non-crystalline InGaZnO4 formed by cooling at 270 kelvin per picosecond, O atom (bonded to 1 In and 2 Ga; 2.85 Å from the defect) at interstitial H (charge -1; as a hydroxyl; nearest metals Ga at 2.5 Å, Ga at 2.6 Å, Zn at 2.6 Å, Ga at 2.8 Å and Zn at 2.9 Å) by HSE06 on r2SCAN geometries (remark: such values missed their lab check; a learned potential made the glass; it may ionize in a larger cell; metals trap two of the electrons, and in HSE06 such forms are almost never as stable as charge +1) → quadrupole coupling C_Q of ¹⁷O 4.79 MHz
amorphous In-Ga-Zn-O (In:Ga:Zn = 3:1:2), O atom (bonded to 2 In and 1 Ga at 1.81 to 2.14 Å), quenched structure 6, no defects by LAK on r2SCAN geometries (remark: such values missed their lab check; a learned potential made the glass) → quadrupole coupling C_Q of ¹⁷O 4.90 MHz
non-crystalline In-Ga oxide of metal composition In:Ga = 3:1, O atom (bonded to 4 In; 3.90 Å from the defect) at interstitial H (charge -1; as a hydroxyl; nearest metals In at 2.6 Å, In at 2.6 Å, In at 2.7 Å, Ga at 2.8 Å and Ga at 2.9 Å) by r²SCAN (remark: such values missed their lab check; a learned potential made the glass; it may ionize in a larger cell; metals trap two of the electrons, and in HSE06 such forms are almost never as stable as charge +1) → quadrupole coupling C_Q of ¹⁷O -2.99 MHz, field-gradient asymmetry η 0.57
amorphous In-Ga-Zn oxide (In:Ga:Zn = 2:1:1), O atom (bonded to 4 In at 2.10 to 2.26 Å), defect-free, quenched sample 5 by HSE06 on r2SCAN geometries (remark: such values missed their lab check; a learned potential made the glass; the sign means little, as η is near 1) → quadrupole coupling C_Q of ¹⁷O 1.97 MHz
non-crystalline In-Ga oxide of metal composition In:Ga = 1:1, O atom (bonded to 3 In and 1 Ga; 3.61 Å from the defect) at interstitial H (charge +1; as a hydroxyl; nearest metals Ga at 2.4 Å, In at 2.6 Å, In at 2.6 Å, In at 2.9 Å and In at 3.2 Å) by HSE06 on r2SCAN geometries (remark: such values missed their lab check; a learned potential made the glass) → quadrupole coupling C_Q of ¹⁷O 1.81 MHz
amorphous In-Ga-Zn-O (In:Ga:Zn = 1:1:2), O atom (bonded to 2 In and 2 Zn; 2.80 Å from the defect) at an O vacancy holding one H (charge +1; as H on metal; the missing O was bonded to 1 In and 3 Zn; nearest metals Zn at 1.8 Å, In at 2.1 Å, Zn at 2.3 Å, Zn at 2.5 Å and Zn at 3.6 Å) by LAK on r2SCAN geometries (remark: such values missed their lab check; a learned potential made the glass) → quadrupole coupling C_Q of ¹⁷O -3.25 MHz
amorphous In-Ga-Zn-O (In:Ga:Zn = 1:2:1), O atom (bonded to 2 In and 2 Zn; 3.38 Å from the defect) at an O vacancy holding one H (charge -1; as H on metal; the missing O was bonded to 1 In, 2 Ga and 1 Zn; nearest metals Ga at 1.8 Å, In at 2.0 Å, In at 2.2 Å, Zn at 2.5 Å and In at 3.2 Å) by LAK on r2SCAN geometries (remark: such values missed their lab check; a learned potential made the glass; the structure isn't a minimum in HSE06; metals trap two of the electrons, and in HSE06 such forms are almost never as stable as charge +1; the sign means little, as η is near 1) → quadrupole coupling C_Q of ¹⁷O -1.67 MHz
non-crystalline In-Zn oxide of metal composition In:Zn = 5:1, O atom (bonded to 3 In and 1 Zn; 3.29 Å from the defect) at an O vacancy (charge 0; the missing O was bonded to 4 In; nearest metals In at 1.8 Å, In at 2.0 Å, In at 2.8 Å, In at 2.8 Å and In at 3.7 Å) by HSE06 on r2SCAN geometries (remark: such values missed their lab check; a learned potential made the glass; the structure isn't a minimum in HSE06; it may ionize in a larger cell; includes a lasting rearrangement of the glass) → quadrupole coupling C_Q of ¹⁷O 4.21 MHz
amorphous In-Ga-Zn-O (In:Ga:Zn = 2:2:1), O atom (bonded to 2 In and 1 Ga; 3.38 Å from the defect) at interstitial H (charge -1; as a hydroxyl; nearest metals In at 2.6 Å, Ga at 2.7 Å, In at 2.8 Å, In at 2.9 Å and In at 2.9 Å) by r²SCAN (remark: such values missed their lab check; a learned potential made the glass; the structure isn't a minimum in HSE06; metals trap two of the electrons, and in HSE06 such forms are almost never as stable as charge +1; includes a lasting rearrangement of the glass) → quadrupole coupling C_Q of ¹⁷O 4.44 MHz, field-gradient asymmetry η 0.36
amorphous Ga-Zn oxide (Ga:Zn = 2:1), O atom (bonded to 3 Ga; 2.50 Å from the defect) at an O vacancy holding one H (charge +1; as H on metal; the missing O was bonded to 3 Ga; nearest metals Ga at 1.8 Å, Ga at 2.0 Å, Ga at 2.3 Å, Ga at 3.3 Å and Zn at 3.4 Å) by r²SCAN (remark: such values missed their lab check; a learned potential made the glass) → quadrupole coupling C_Q of ¹⁷O 5.46 MHz, field-gradient asymmetry η 0.56
non-crystalline In-Zn oxide of metal composition In:Zn = 2:1, O atom (bonded to 3 In and 1 Zn; 3.02 Å from the defect) at interstitial H (charge +1; as a hydroxyl; nearest metals Zn at 2.4 Å, Zn at 2.5 Å, In at 2.6 Å, In at 2.7 Å and In at 2.9 Å) by r²SCAN (remark: such values missed their lab check; a learned potential made the glass) → quadrupole coupling C_Q of ¹⁷O -2.80 MHz, field-gradient asymmetry η 0.42
amorphous Ga-Zn oxide (Ga:Zn = 1:5), O atom (bonded to 1 Ga and 3 Zn at 1.85 to 2.07 Å), defect-free, quenched sample 2 by LAK on r2SCAN geometries (remark: such values missed their lab check; a learned potential made the glass) → quadrupole coupling C_Q of ¹⁷O -3.21 MHz
non-crystalline In-Zn oxide of metal composition In:Zn = 1:3, O atom (bonded to 2 In and 2 Zn at 1.95 to 2.27 Å), quenched structure 1, no defects by r2SCAN with semicore states (remark: such values missed their lab check; a learned potential made the glass) → quadrupole coupling C_Q of ¹⁷O -2.51 MHz
amorphous In-Ga-Zn-O (In:Ga:Zn = 5:1:6), O atom (bonded to 2 In and 1 Zn at 1.99 to 2.16 Å), quenched structure 2, no defects by LAK on r2SCAN geometries (remark: such values missed their lab check; a learned potential made the glass) → quadrupole coupling C_Q of ¹⁷O 3.96 MHz
amorphous In-Ga-Zn oxide (In:Ga:Zn = 1:3:6), O atom (of a hydroxyl; neighbours Zn at 1.94 Å (which has 4 O), Zn at 2.03 Å (5 O), Zn at 2.07 Å (4 O); H at 1.020 Å; 1.02 Å from the defect) at interstitial H (charge +1; as a hydroxyl; nearest metals Zn at 2.2 Å, Zn at 2.4 Å, Zn at 2.4 Å, Ga at 2.6 Å and Zn at 2.8 Å) by HSE06 on r2SCAN geometries (remark: such values missed their lab check; a learned potential made the glass; includes a lasting rearrangement of the glass) → quadrupole coupling C_Q of ¹⁷O -2.67 MHz, field-gradient asymmetry η 0.44
amorphous In-Ga-Zn-O (In:Ga:Zn = 3:1:1), O atom (bonded to 1 In and 2 Ga; 3.21 Å from the defect) at an O vacancy holding one H (charge +1; as H on metal; the missing O was bonded to 3 In and 1 Ga; nearest metals Ga at 1.7 Å, In at 2.3 Å, In at 2.6 Å, In at 2.7 Å and In at 3.3 Å) by HSE06 on r2SCAN geometries (remark: such values missed their lab check; a learned potential made the glass) → quadrupole coupling C_Q of ¹⁷O 5.10 MHz